DFT results

half-Heusler LuNiSb [F-43m], neutral Sb vacancy, 24-atom cell
functional: PBEsol
average outward displacement of the defect's nearest neighbors: 0.128 Å
largest displacement magnitude among host-lattice atoms: 0.128 Å

indium gallium nitride In2GaN3 [P3m1], V_In× defect (site 1 of 4), 36-atom simulation cell
functional: PBEsol
average outward displacement of the defect's nearest neighbors: 0.125 Å
largest displacement magnitude among host-lattice atoms: 0.202 Å

ordered WGe0.5Si1.5 [Amm2], V_Si× defect (next to 5 Si and 5 W), 36-atom simulation cell
functional: PBE
average outward displacement of the defect's nearest neighbors: -0.026 Å
largest displacement magnitude among host-lattice atoms: 0.154 Å

HfSnO4 [Pmn21], neutral O vacancy (next to 2 Hf and 1 Sn), 24-atom cell
functional: PBE
average outward displacement of the defect's nearest neighbors: -0.054 Å
largest displacement magnitude among host-lattice atoms: 0.323 Å

ordered Si0.5Ge0.25Sn0.25 [Pmm2], V_Sn× defect, 32-atom supercell at +2% (001) epitaxial strain, {001} in tetragonal indexing
functional: LDA
average outward displacement of the defect's nearest neighbors: -0.419 Å
largest displacement magnitude among host-lattice atoms: 0.554 Å

hafnium niobium nitride Hf2NbN3 [Immm], V_N× defect (site 2 of 2), 30-atom simulation cell
functional: PBEsol
average outward displacement of the defect's nearest neighbors: 0.008 Å
largest displacement magnitude among host-lattice atoms: 0.102 Å

sodium chromium oxide NaCrO2 [C2/m], Na_Cr× defect, 32-atom simulation cell
functional: PBEsol
average outward displacement of the defect's nearest neighbors: 0.182 Å
largest displacement magnitude among host-lattice atoms: 0.208 Å

WTaS3Te [P3m1], V_W× defect, 24-atom simulation cell
functional: r²SCAN+D3(BJ)
average outward displacement of the defect's nearest neighbors: -0.096 Å
largest displacement magnitude among host-lattice atoms: 0.302 Å

ordered Ge0.8Si0.2 [Imma], Si_Ge× defect (site 4 of 4), 30-atom simulation cell
functional: PBEsol
average outward displacement of the defect's nearest neighbors: -0.039 Å
largest displacement magnitude among host-lattice atoms: 0.040 Å

Hf2CuAl3 intermetallic [R-3m], V_Al× defect, 24-atom simulation cell
functional: PBE
average outward displacement of the defect's nearest neighbors: -0.072 Å
largest displacement magnitude among host-lattice atoms: 0.123 Å

Sr2HfTiO6 [I4/m], neutral Ti-on-Sr antisite, 30-atom cell
functional: PBEsol
average outward displacement of the defect's nearest neighbors: -0.063 Å
largest displacement magnitude among host-lattice atoms: 0.728 Å

tungsten iridium oxide WIrO4 [Cmmm], Ir_W× defect, 24-atom simulation cell
functional: PBEsol
average outward displacement of the defect's nearest neighbors: 0.038 Å
largest displacement magnitude among host-lattice atoms: 0.089 Å

barium strontium titanium oxide Ba2SrTi3O9 [Pmm2], V_O× defect (site 1 of 6), 30-atom simulation cell
functional: PBE
average outward displacement of the defect's nearest neighbors: 0.108 Å
largest displacement magnitude among host-lattice atoms: 0.241 Å

Al2InP2As [P3m1], V_As× defect, 24-atom simulation cell
functional: PBEsol
average outward displacement of the defect's nearest neighbors: -0.220 Å
largest displacement magnitude among host-lattice atoms: 0.418 Å

Si3GeSn2 [P3m1], neutral Ge vacancy, 24-atom cell
functional: PBE
average outward displacement of the defect's nearest neighbors: -0.425 Å
largest displacement magnitude among host-lattice atoms: 0.446 Å

MoZn7 intermetallic [Fm-3m], V_Mo× defect, 32-atom simulation cell
functional: PBEsol
average outward displacement of the defect's nearest neighbors: -0.012 Å
largest displacement magnitude among host-lattice atoms: 0.022 Å